DFT results

mBEEF run on Hf3S2Se2Te2 (C2) (remark: doubtful: it includes the strain energy of another functional's geometry) finished: formation energy = -1.32 eV/atom
HSE06 run on SrLa2ZrO6 (R3) finished: formation energy = -3.41 eV/atom
r²SCAN run on Au2Ag7PdSn2 (Cm) (remark: doubtful: it includes the strain energy of another functional's geometry) finished: formation energy = -0.03 eV/atom
GGA-PBEsol run on SrMg5In6 (Cmmm) finished: formation energy = -0.17 eV/atom
r2SCAN+SOC run on HfRhGe (P-62m) (remark: doubtful: it includes the strain energy of another functional's geometry) finished: formation energy = -0.92 eV/atom
MACE-MPA-0 (machine-learned potential) run on Cu5AgO2 (Cm) finished: formation energy = -0.21 eV/atom
r²SCAN run on Sr2MgH6 (P-3m1) finished: formation energy = -0.54 eV/atom
GGA-PBEsol run on Na2BaSrB2O6 (Cm) finished: formation energy = -2.59 eV/atom
SevenNet-l3i5 (machine-learned potential) run on Ca3LaInSnGe4 (Pm) finished: formation energy = -0.63 eV/atom
r²SCAN run on In2Al2BAs5 (Cm) finished: formation energy = -0.29 eV/atom
HSE06 run on Ta5V2C7 (R-3m) finished: formation energy = -0.66 eV/atom
AM05 run on Nb3Ni2 (I4/mmm) (remark: doubtful: it includes the strain energy of another functional's geometry) finished: formation energy = -0.10 eV/atom